According to PBEsol on HSE06 geometries, Pt on the Ga site (PtGa) in InGaZnO4 (P2/m, no. 10) (spin-1/2 centre with charge 0 and pseudo-Cs symmetry, Ga/Zn row-ordered structure) has a sum of Ga atomic spin populations of 0.01 electrons, a sum of In atomic spin populations of 0.01 electrons, a sum of O atomic spin populations of 0.41 electrons, a sum of Pt atomic spin populations of 0.51 electrons and a sum of Zn atomic spin populations of 0.06 electrons.